DFT results

formula	theory	remark	width (standard deviation) of the distribution over sites of V_O filling energies (from half a molecule of Cl₂, charge going from 0 to +1, EF = E_CBM) [eV]	width (standard deviation) of the distribution over sites of V_O filling energies (from half a molecule of Cl₂, charge going from +2 to +1, EF = E_CBM) [eV]
Cl-for-O substitution in amorphous In-Zn oxide with 1 In to every 5 Zn	HSE06 (relaxed in HSE06)	a learned potential made the glass; not checked against measurements; the sites that gave a value needn't be typical	0.28	0.37